DFT results

gas-phase reaction Ru(PhEt)(cod) → Ru(cod) + PhEt, PhEt: ethylbenzene, cod: 1,5-cyclooctadiene by a collision-limit estimate on CCSD(T)//PBE0-D3(BJ) (remark: not checked against measurements) → log10(k∞,max/s⁻¹) at 200 °C -10.9, log10(k∞,max/s⁻¹) at 300 °C -5.4, log10(k∞,max/s⁻¹) at 400 °C -1.6
the gas-phase reaction Si(CH2SiMe3)Cl3 → SiCl3 + CH2SiMe3 by a collision-limit estimate on ωB97M-V//PBE0-D3(BJ) (remark: not checked against measurements) → log10(k∞,max/s⁻¹) at 200 °C -24.2, log10(k∞,max/s⁻¹) at 300 °C -16.3, log10(k∞,max/s⁻¹) at 400 °C -10.9
the gas-phase reaction PCl2(NMe2) → PCl2 + NMe2 by a collision-limit estimate on PBE0-D3(BJ) (remark: not checked against measurements) → log10(k∞,max/s⁻¹) at 200 °C -12.5, log10(k∞,max/s⁻¹) at 300 °C -7.0, log10(k∞,max/s⁻¹) at 400 °C -3.1
the gas-phase reaction ZnCl(OSiH3) → ZnCl + OSiH3 by a collision-limit estimate on ωB97M-V//PBE0-D3(BJ) (remark: not checked against measurements) → log10(k∞,max/s⁻¹) at 200 °C -28.8, log10(k∞,max/s⁻¹) at 300 °C -20.7, log10(k∞,max/s⁻¹) at 400 °C -14.9
the gas-phase reaction SeCl(NH2) → SeCl + NH2 by a collision-limit estimate on ωB97M(2)//PBE0-D3(BJ) (remark: not checked against measurements) → log10(k∞,max/s⁻¹) at 200 °C -11.6, log10(k∞,max/s⁻¹) at 300 °C -6.6, log10(k∞,max/s⁻¹) at 400 °C -3.0
gas-phase reaction [AlH2(SH)]2 → 2 AlH2(SH) by a collision-limit estimate on ωB97M-V//PBE0-D3(BJ) (remark: not checked against measurements) → log10(k∞,max/s⁻¹) at 200 °C 2.0, log10(k∞,max/s⁻¹) at 300 °C 5.0, log10(k∞,max/s⁻¹) at 400 °C 7.0
the gas-phase reaction WOBr4 → WOBr3 + Br by a collision-limit estimate on r2SCAN-D4//PBE0-D3(BJ) (remark: not checked against measurements) → log10(k∞,max/s⁻¹) at 200 °C -7.1, log10(k∞,max/s⁻¹) at 300 °C -2.8, log10(k∞,max/s⁻¹) at 400 °C 0.2
gas-phase reaction InI3 → InI2 + I by a collision-limit estimate on ωB97M-V//PBE0-D3(BJ) (remark: not checked against measurements) → log10(k∞,max/s⁻¹) at 200 °C -9.1, log10(k∞,max/s⁻¹) at 300 °C -4.4, log10(k∞,max/s⁻¹) at 400 °C -1.2
gas-phase reaction CF2 → CF + F by a collision-limit estimate on ωB97M-V//PBE0-D3(BJ) (remark: not checked against measurements) → log10(k∞,max/s⁻¹) at 200 °C -40.7, log10(k∞,max/s⁻¹) at 300 °C -30.6, log10(k∞,max/s⁻¹) at 400 °C -23.5
gas-phase reaction SnCl3 → SnCl2 + Cl by a collision-limit estimate on ωB97M(2)//PBE0-D3(BJ) (remark: not checked against measurements) → log10(k∞,max/s⁻¹) at 200 °C -3.2, log10(k∞,max/s⁻¹) at 300 °C 0.2, log10(k∞,max/s⁻¹) at 400 °C 2.6
gas-phase reaction Ti(C5Me5)(NH2)3 → Ti(C5Me5)(NH2)2 + NH2 by a collision-limit estimate on r2SCAN-D4//PBE0-D3(BJ) (remark: not checked against measurements) → log10(k∞,max/s⁻¹) at 200 °C -17.4, log10(k∞,max/s⁻¹) at 300 °C -11.1, log10(k∞,max/s⁻¹) at 400 °C -6.7
gas-phase reaction CuCp(thf) → CuCp + THF, thf: tetrahydrofuran by a collision-limit estimate on CCSD(T)//PBE0-D3(BJ) (remark: not checked against measurements) → log10(k∞,max/s⁻¹) at 200 °C 4.7, log10(k∞,max/s⁻¹) at 300 °C 7.0, log10(k∞,max/s⁻¹) at 400 °C 8.7
the gas-phase reaction Pt(tfac)2 → Pt(tfac) + tfac, tfac: trifluoroacetylacetonato by a collision-limit estimate on ωB97M(2)//PBE0-D3(BJ) (remark: not checked against measurements) → log10(k∞,max/s⁻¹) at 200 °C -31.0, log10(k∞,max/s⁻¹) at 300 °C -21.7, log10(k∞,max/s⁻¹) at 400 °C -15.1
gas-phase reaction IrF6 → IrF5 + F by a collision-limit estimate on ωB97M(2)//PBE0-D3(BJ) (remark: not checked against measurements) → log10(k∞,max/s⁻¹) at 200 °C -13.7, log10(k∞,max/s⁻¹) at 300 °C -8.1, log10(k∞,max/s⁻¹) at 400 °C -4.1
the gas-phase reaction GaMe3(py) → GaMe3 + pyridine, py: pyridine by a collision-limit estimate on CCSD(T)//PBE0-D3(BJ) (remark: not checked against measurements) → log10(k∞,max/s⁻¹) at 200 °C 9.2, log10(k∞,max/s⁻¹) at 300 °C 10.7, log10(k∞,max/s⁻¹) at 400 °C 11.8
gas-phase reaction Zn(allyl)Me → ZnMe + allyl by a collision-limit estimate on CCSD(T)//PBE0-D3(BJ) (remark: not checked against measurements; the program warned about an electronic state) → log10(k∞,max/s⁻¹) at 200 °C -11.0, log10(k∞,max/s⁻¹) at 300 °C -6.0, log10(k∞,max/s⁻¹) at 400 °C -2.5